First-principles data

[HSE] alpha-Bi₂Se₃, C-on-Se substitution (C_Se), 6c Wyckoff site, 3 Bi neighbors, mean distance 2.85 Å (remark: this charge state isn't settled): distance from the C atom to its nearest neighbour, Bi (charge -1) = 2.31 Å, displacement of the C atom from the lattice site (charge -1) = 0.68 Å, distance from the C atom to its nearest neighbour, Bi (charge -2) = 2.22 Å, displacement of the C atom from the lattice site (charge -2) = 0.56 Å